the aqueous cleavage of the Si-O bond of Si(OSiH3)2(OH)-OSiH3 (a cluster model of SiO2) by HF2⁻ with NH4⁺, 3 further explicit waters, etchant at 1 mol/L, its parts already together, associative path / PBE0-D3(BJ)/SMD//B3LYP-D4 (remark: this method missed its lab check) / reactant-complex free energy at 25 °C, referenced to the free reactants 17.8 kJ mol⁻¹ / G_rel of the 1st TS (forming Si–F bond, 25 °C, zero at separated reactants) 61.2 kJ mol⁻¹ / Gibbs free energy of the first intermediate (adduct) relative to the separated reactants at 25 °C 41.0 kJ mol⁻¹ / Gibbs free energy of the second transition state (H transfer) relative to the separated reactants at 25 °C 45.2 kJ mol⁻¹ / G_rel of intermediate 2 (adduct, 25 °C, reference: reactants at infinite separation) 44.2 kJ mol⁻¹ / relative Gibbs energy of TS3 (Si-O scission, 25 °C, separated reactants = 0) 54.6 kJ mol⁻¹
amorphous Ta2O5 with OH (rearranged, 0.8 HF adsorbed per nm²), periodic surface cell, 1.27 nm² in area / r2SCAN+rVV10 (remark: from a provisional projection; one patch of a glass that a learned potential made) / initial-state average ICOHP of the back bonds to O left unbroken, for surface Ta that gains 1 added F neighbors -6.71 eV / bond-averaged ICOHP for intact back bonds from surface Ta with 1 added F to neighboring O, after modification -5.64 eV
amorphous SiO2 with 4.1 OH per nm², reaction [C4H12NSi]* + Ru(chd)(CO)3 → [C4H12NSi]Ru(chd)(CO)2* + CO (Ru(chd)(CO)3 = tricarbonyl(1,3-cyclohexadiene)ruthenium) at a full inhibitor layer of bis(dimethylamino)dimethylsilane (bound by SiMe2(NMe2)2 + H* → SiC4H12N* + C2H7N; 2.1 per nm²), less one molecule per cell,, 1.45 nm² cell, gas at 10 Pa / transition-state theory on rev-vdW-DF2//r2SCAN+rVV10 (remark: not checked against measurements; an unconfirmed saddle; one patch of a glass that a learned potential made; the reference layer relaxed to a lower form; the slab has a lower form; with estimated vibrations) / log10 of net reaction events per site per second at 150 °C, disregarding competing reactions -17.0 / log10 of net reaction events per site per second at 250 °C, disregarding competing reactions -13.7 / log10 of net reaction events per site per second at 350 °C, disregarding competing reactions -11.4
ordered Hf0.5Zr0.5O2 in Pc, F substitutional on O complexed with a W substitutional on Hf, ordered alloy, ground-state structure in each charge state / HSE06 hybrid DFT (remark: the supercell may bias an open shell's anisotropy; not checked against measurements) / thermodynamic transition level ε(0/-1) relative to the valence band maximum at a hydrostatic volumetric strain of -1.5% 4.793 eV / thermodynamic transition level ε(0/-1) relative to the valence band maximum at a hydrostatic volumetric strain of +1.5% 4.736 eV / (0/-1) charge transition level above the VBM at -2% biaxial strain in the (001) plane 4.737 eV / (0/-1) charge transition level above the VBM at +2% biaxial strain in the (001) plane 4.733 eV / thermodynamic transition level ε(0/-1) relative to the valence band maximum, uniaxial stress along [100] giving -1% strain 4.730 eV / thermodynamic transition level ε(0/-1) relative to the valence band maximum, uniaxial stress along [100] giving +1% strain 4.794 eV
monoclinic ZrO2 in P21/c, Mg on Zr's site, in its lowest form at each charge / r2SCAN meta-GGA (remark: not checked against measurements) / Ω_rel at q = 0 0.7 Å^3 / slope of the defect formation energy versus biaxial strain in the (001) plane (tensile positive) for charge state 0 36 meV/% / strain coefficient of the formation energy for uniaxial stress along [100], tension positive, charge state q = 0 -42 meV/%
H2S adsorbed on bare β-Mo2N(001), coverage 0.69 per nm², intact / RPBE (remark: the surface is metastable, as it has a lower form; at best metastable, as a reacted form is lower in r2SCAN+rVV10; a bond of the surface opens) / shortest S_ads–Mo_surf bond distance 2.53 angstrom
the reaction Si2* → 2 Si* on Co/Si-terminated CoSi(100) / optB88-vdW//rev-vdW-DF2 (remark: the same calculation in rev-vdW-DF2 missed its lab check; the saddle has no imaginary mode on a rigid slab; the top lies below the separated reactants or products) / activation barrier relative to the adsorbed reactant 0.27 eV
gaseous TiCl3(NEt2), name: trichloro(diethylamido)titanium / binary-encounter-Bethe (BEB) theory on Hartree-Fock orbitals with an ωB97M-V threshold (remark: not checked against measurements; Hartree-Fock's electronic state may differ from DFT's) / total electron impact ionisation cross-section at 10 eV 0.0990 Å² / total electron impact ionisation cross-section at 12 eV 0.371 Å² / total electron impact ionisation cross-section at 15 eV 2.18 Å² / total electron impact ionisation cross-section at 20 eV 7.62 Å² / total electron impact ionisation cross-section at 30 eV 15.5 Å² / total electron impact ionisation cross-section at 50 eV 22.3 Å²